Computed values

| crystal | symmetry | method | result | measured |
|---|---|---|---|---|
| CeRh3 | No. 221 | r²SCAN | theoretical density 11.37 g/cm³; formation energy ΔE_cp relative to the most competing phases -71 meV atom⁻¹; cohesive energy 5.73 eV per atom; density of states at the Fermi level 0.78 per eV per atom | - |
| zinc-blende beryllium sulfide | No. 216 | r²SCAN | theoretical density 2.36 g/cm³; cohesive energy 4.60 eV per atom | density = 2.36 g/cm³ (cubic, 298 K), cohesive energy = 824 kJ/mol (heats of formation) |
| NdNi2As2 | No. 129 | r²SCAN | theoretical density 8.28 g/cm³; density of states at the Fermi level 0.35 per eV per atom | - |
| K3ZnF5 | P4/mmm | r²SCAN | theoretical density 3.14 g/cm³; formation energy ΔE_cp relative to the most competing phases 9 meV atom⁻¹; cohesive energy 3.81 eV per atom | - |
| Li2ZrMoO6 | No. 146 | r2SCAN+rVV10 | theoretical density 4.66 g/cm³; formation energy ΔE_cp relative to the most competing phases 82 meV atom⁻¹; cohesive energy 5.92 eV per atom | - |
| LaTeCl | No. 129 | r2SCAN+rVV10 | theoretical density 5.89 g/cm³; formation energy ΔE_cp relative to the most competing phases -24 meV atom⁻¹; cohesive energy 5.05 eV per atom | - |
| AcIr2B2 | No. 180 | GGA-PBE | theoretical density 13.08 g/cm³; formation energy ΔE_cp relative to the most competing phases 48 meV atom⁻¹; cohesive energy 6.80 eV per atom; density of states at the Fermi level 0.34 per eV per atom | - |
| HfGeO4 | I41/a | r2SCAN+rVV10 | theoretical density 8.50 g/cm³; cohesive energy 6.59 eV per atom | - |
| AgCuZnCl4 | No. 7 | r²SCAN | theoretical density 3.73 g/cm³; formation energy ΔE_cp relative to the most competing phases 25 meV atom⁻¹; cohesive energy 2.82 eV per atom | - |
| 2H-tantalum diselenide | No. 194 | r2SCAN+rVV10 | theoretical density 8.43 g/cm³ | density = 8.66 g/cm³ (2H) |
| MgAl2Te4 | R-3m | rev-vdW-DF2 | theoretical density 4.50 g/cm³ | - |
| CsTlSnCl6 | No. 216 | r2SCAN+rVV10 | theoretical density 4.34 g/cm³; formation energy ΔE_cp relative to the most competing phases 6 meV atom⁻¹; cohesive energy 3.20 eV per atom | - |
| CsRbPtGe | No. 40 | r2SCAN+rVV10 | theoretical density 5.82 g/cm³; cohesive energy 3.18 eV per atom | - |
| LiTlP2S6 | P312 | optB86b-vdW | theoretical density 3.60 g/cm³; formation energy ΔE_cp relative to the most competing phases 46 meV atom⁻¹ | - |
| schafarzikite-type zinc antimonite | - | r²SCAN | theoretical density 5.68 g/cm³; formation energy ΔE_cp relative to the most competing phases -8 meV atom⁻¹; cohesive energy 4.04 eV per atom | - |
| LiPdTe | No. 216 | r2SCAN+rVV10 | theoretical density 6.83 g/cm³; formation energy ΔE_cp relative to the most competing phases 72 meV atom⁻¹; cohesive energy 3.55 eV per atom; density of states at the Fermi level 0.49 per eV per atom | - |